Computed values

At the GAM level, titanium(II) selenide in #62 (-3.6% biaxial strain in the (001) plane, other dimensions held) shows a reflectance at 589 nm of 47.98 %, a refractive index at 589 nm of 3.071, an extinction coefficient at 589 nm of 2.654, a refractive index at 193 nm of 1.775 and an extinction coefficient at 193 nm of 2.439.

According to r2SCAN, zinc monoxide in #156 has a reflectance at 589 nm of 12.39 %, a refractive index at 589 nm of 2.033, an extinction coefficient at 589 nm of 0.290, a refractive index at 193 nm of 2.011 and an extinction coefficient at 193 nm of 0.414. In the lab, ZnO (P63mc) shows a refractive index of 2.008 (298 K).

At the r2SCAN level, molybdenum silicide (Mo₂Si) in #189 shows a reflectance at 589 nm of 61.87 %, a refractive index at 589 nm of 4.062, an extinction coefficient at 589 nm of 4.122, a refractive index at 193 nm of 1.830 and an extinction coefficient at 193 nm of 2.331.

At the PBEsol level, SnGe₅Se₅Te in #10 shows a reflectance at 589 nm of 75.93 %, a refractive index at 589 nm of 3.679, an extinction coefficient at 589 nm of 6.265, a refractive index at 193 nm of 1.425 and an extinction coefficient at 193 nm of 1.666.